MACE-MPA-0 (machine-learned potential) gives ZrFe4Au [F-43m] (-1% biaxial strain in the (001) plane) an energy relative to the unstrained structure of 2.449 meV atom⁻¹ and a ⟨σ∥⟩ (tension positive) of -2.799 GPa.
MACE-MPA-0+D3(BJ) (machine-learned potential) predicts that InSbSe₃ [Cmc2₁] (+3% strain applied along the [100] axis) has an energy relative to the unstrained structure of 3.508 meV atom⁻¹ and a uniaxial stress (+ tensile, − compressive) of 1.390 GPa.
DFT-PBEsol gives SnAg₂MgTe₄ [I-4] (+1.2% strain applied along the [100] axis) an energy relative to the unstrained structure of 0.325 meV atom⁻¹ and a uniaxial stress (+ tensile, − compressive) of 0.268 GPa.
DFT-PBEsol predicts that hexagonal GaInO₃ (strained +0.75% in shear between [0001] and [11-20]) has an energy relative to the unstrained structure of 0.188 meV atom⁻¹ and a stress in shear of 0.696 GPa.
MACE-MPA-0 (machine-learned potential) gives Al₄Pt₂Co [R-3m] ((0001)-plane biaxial strain: +2.4%) an energy relative to the unstrained structure of 15.47 meV atom⁻¹ and a ⟨σ∥⟩ (tension positive) of 6.721 GPa.
DFT-PBEsol gives delafossite AlAgO₂ [R-3m] ((10-10)-plane biaxial strain: +0.8%) an energy relative to the unstrained structure of 1.834 meV atom⁻¹ and a ⟨σ∥⟩ (tension positive) of 3.296 GPa.
DFT (LDA) gives CsClF₆ [R-3m] (uniaxial [11-20] strain of +2%, laterally clamped) an energy relative to the unstrained structure of 0.568 meV atom⁻¹ and a uniaxial stress (+ tensile, − compressive) of 0.528 GPa.
PET-MAD-S 1.6 (machine-learned potential) gives MgCd2S2Se [I-4m2] (+2.4% biaxial strain in the (001) plane, other dimensions held) an energy relative to the unstrained structure of 10.42 meV atom⁻¹ and a ⟨σ∥⟩ (tension positive) of 2.606 GPa.
SevenNet-l3i5+D3(BJ) (machine-learned potential) predicts that Sr2Mg3O5 [Immm] (-0.8% uniaxial strain along [001]) has an energy relative to the unstrained structure of 0.486 meV atom⁻¹ and a uniaxial stress (+ tensile, − compressive) of -1.522 GPa.
r2SCAN+D3(BJ) predicts that cinnabar (HgS) ((11-20)-plane biaxial strain: -0.8%) has an energy relative to the unstrained structure of 0.506 meV atom⁻¹ and a ⟨σ∥⟩ (tension positive) of -0.427 GPa.
DFT-r2SCAN predicts that Ga₂InYN₄ [I-4] ((001) biaxial strain, ε∥ = -3.6%, ε⊥ = 0) has an energy relative to the unstrained structure of 41.69 meV atom⁻¹ and a ⟨σ∥⟩ (tension positive) of -14.45 GPa.
MACE-MPA-0+D3(BJ) (machine-learned potential) predicts that NaAg3HfS4 [P-43m] (+1.12% shear strain between [001] and [110]) has an energy relative to the unstrained structure of 0.093 meV atom⁻¹ and a stress in shear of 0.108 GPa.
PET-MAD-S 1.6 (machine-learned potential) gives AlInSc₂N₄ [R-3m] (-1% strain applied along the [0001] axis) an energy relative to the unstrained structure of 1.349 meV atom⁻¹ and a uniaxial stress (+ tensile, − compressive) of -4.038 GPa.
DFT-r2SCAN predicts that Ag4Cl3Br [I-42m] (-0.75% uniaxial strain along [001]) has an energy relative to the unstrained structure of 0.005 meV atom⁻¹ and a uniaxial stress (+ tensile, − compressive) of -0.008 GPa.
rMS-RPBEl predicts that MoScN₃ [Ama2] ((100)-plane biaxial strain: +3%) has an energy relative to the unstrained structure of 10.15 meV atom⁻¹ and a ⟨σ∥⟩ (tension positive) of 3.930 GPa.
DFT-r2SCAN gives monoclinic HfO₂ [P2₁/c] (+3% strain applied along the [001] axis) an energy relative to the unstrained structure of 7.186 meV atom⁻¹ and a uniaxial stress (+ tensile, − compressive) of 7.480 GPa.
SevenNet-0+D3(BJ) (machine-learned potential) predicts that WSTe [R3m] ((0001)-plane biaxial strain: +2%) has an energy relative to the unstrained structure of 7.470 meV atom⁻¹ and a ⟨σ∥⟩ (tension positive) of 2.891 GPa.
PET-MAD-S 1.6 (machine-learned potential) gives Pb₂Y [Cmcm] ((100)-plane biaxial strain: +0.75%) an energy relative to the unstrained structure of 0.731 meV atom⁻¹ and a ⟨σ∥⟩ (tension positive) of 0.537 GPa.
CHGNet 0.3.0 (machine-learned potential) gives Cs3Ag2Cl2Br3 [I4/mmm] (+2% uniaxial strain along [110]) an energy relative to the unstrained structure of 0.980 meV atom⁻¹ and a uniaxial stress (+ tensile, − compressive) of 0.395 GPa.
DFT-r2SCAN predicts that SnCdCu₂Te₄ [I-42m] (uniaxial [100] strain of +2.25%, laterally clamped) has an energy relative to the unstrained structure of 3.058 meV atom⁻¹ and a uniaxial stress (+ tensile, − compressive) of 1.422 GPa.
DFT (LDA) gives GaLaSe₂ [P2₁] ((001)-plane biaxial strain: +3%) an energy relative to the unstrained structure of 16.13 meV atom⁻¹ and a ⟨σ∥⟩ (tension positive) of 3.595 GPa.
DFT-r2SCAN gives WZnO₄ [P2/c] (+2.4% strain applied along the [001] axis) an energy relative to the unstrained structure of 4.091 meV atom⁻¹ and a uniaxial stress (+ tensile, − compressive) of 5.004 GPa.
DFT-PBEsol predicts that half-Heusler SnRhTa ((001)-plane biaxial strain: +3%) has an energy relative to the unstrained structure of 27.73 meV atom⁻¹ and a ⟨σ∥⟩ (tension positive) of 7.686 GPa.
rVV10 gives P₂Se [P2₁/m] ((001)-plane biaxial strain: -0.75%) an energy relative to the unstrained structure of 0.810 meV atom⁻¹ and a ⟨σ∥⟩ (tension positive) of -0.779 GPa.
PET-MAD-S 1.6 (machine-learned potential) predicts that NbSbP2O10 [P4mm] (-1.6% biaxial strain in the (001) plane) has an energy relative to the unstrained structure of 7.326 meV atom⁻¹ and a ⟨σ∥⟩ (tension positive) of -6.368 GPa.
mBEEF gives GaIn₂P₃ [I-4m2] ((001) biaxial strain, ε∥ = -2.25%, ε⊥ = 0) an energy relative to the unstrained structure of 12.40 meV atom⁻¹ and a ⟨σ∥⟩ (tension positive) of -4.051 GPa.
DFT-PBEsol predicts that CaO₃ [Aea2] ((001) biaxial strain, ε∥ = +1.5%, ε⊥ = 0) has an energy relative to the unstrained structure of 3.004 meV atom⁻¹ and a ⟨σ∥⟩ (tension positive) of 2.600 GPa.
MACE-MPA-0+D3(BJ) (machine-learned potential) predicts that alpha-Ge₃N₄ (uniaxial [11-20] strain of +2.4%, laterally clamped) has an energy relative to the unstrained structure of 6.198 meV atom⁻¹ and a uniaxial stress (+ tensile, − compressive) of 6.510 GPa.
DFT-PBEsol predicts that CsKZrF6 [P312] (-4.5% biaxial strain in the (10-10) plane, other dimensions held) has an energy relative to the unstrained structure of 11.29 meV atom⁻¹ and a ⟨σ∥⟩ (tension positive) of -1.921 GPa.
DFT-PBEsol predicts that Na₂KPO₃S [Cm] ((001) biaxial strain, ε∥ = -1.5%, ε⊥ = 0) has an energy relative to the unstrained structure of 1.674 meV atom⁻¹ and a ⟨σ∥⟩ (tension positive) of -1.132 GPa.
DFT-HSE06 gives NaCl-type InAs (-4.5% strain applied along the [110] axis) (remark: doubtful) an energy relative to the unstrained structure of 11.25 meV atom⁻¹.
MACE-MPA-0 (machine-learned potential) predicts that GaInCdSe₂Te₂ [C2] (-2.4% strain applied along the [001] axis) has an energy relative to the unstrained structure of 1.375 meV atom⁻¹ and a uniaxial stress (+ tensile, − compressive) of -0.554 GPa.